Simulation summary

Formula  Space group  System  Functional  Remark  Result
MnFe2Pd  I4/mmm, tetragonal  -  MACE-MPA-0 (machine-learned potential)  not the ground state; doubtful: it relaxed to a cell whose proportions differ from the given one's by over 8%  formation energy 0.04 eV per atom
BaCuAlSi2  I-4m2, tetragonal  -  SevenNet-l3i5 (machine-learned potential)  without LO-TO splitting  highest zone-center phonon frequency 303 cm⁻¹
Mg2Ge2AsP3  C2, monoclinic  -  DFT-LDA  -  energy of mixing from MgGeP2 and MgGeAs2 in the I-42d structure 1.490 meV/atom
HfAuLi2  F-43m, cubic  -  GGA-PBEsol  -  volume 16.4 Å³ per atom
Ti2HfNbRu4  P4/mmm, tetragonal  -  MACE-MPA-0 (machine-learned potential)  -  lowest optical phonon at the zone centre (negative if imaginary) 105.9 cm⁻¹
AuPN2  I-42d, tetragonal  -  GGA-PBEsol  doubtful  hole mass (harmonic mean over directions) 1.300 m_e
Ta5MoSi2  P-4m2, tetragonal  -  optB86b-vdW  doubtful: it includes the strain energy of another functional's geometry  formation energy -0.29 eV per atom
Bi4Se4Br3Cl  Cm, monoclinic  -  r2SCAN+D3(BJ)  -  mean distance from the Bi site to its 6 nearest neighbours 2.935 Å
Au3CuCl4  I-42m  -  HSE06 hybrid DFT  -  formation energy -0.11 eV per atom
MgZn3S3Se  P3m1, trigonal  -  DD-RSH-CAM  -  calculated smallest direct gap 3.537 eV
Sc4CSeS2  P2/m, monoclinic  -  HSE06 hybrid DFT  -  density of states within about 0.2 eV of the Fermi level 0.254 states/eV per atom
NiGe  P4/nmm  -3% biaxial strain in the (110) plane  HISS  without LO-TO splitting  highest zone-center phonon frequency 340 cm⁻¹